Computed values

Compound & Method & Remark & ΦBp [eV] \\
\hline
film of IrSi3 on a-Al2O3 & r2SCAN with HSE06 band edges & a learned potential made the glass; doubtful & 4.24 \\